| Compound | Case | Method | Remark | Nuclear quadrupole coupling constant C_Q of ⁶⁷Zn [MHz] |
|---|---|---|---|---|
| amorphous InGaZnO4 quenched at 270 K/ps | Zn atom (bonded to 4 O at 1.91 to 2.12 Å), defect-free, melt-quenched sample 4 | HSE06 on r²SCAN geometries | such values missed their lab check; a learned potential made the glass | 21.3 |